formula & symmetry & functional & imaginary part of the interband dielectric function at 0.5 eV & imaginary part of the interband dielectric function at 0.75 eV & imaginary part of the interband dielectric function at 1 eV & imaginary part of the interband dielectric function at 1.25 eV & imaginary part of the interband dielectric function at 1.5 eV & imaginary part of the interband dielectric function at 2 eV \\
\hline
Y2Ru5SnB2 & No. 127 & r2SCAN & 67 & 50 & 27 & 20 & 17 & 13 \\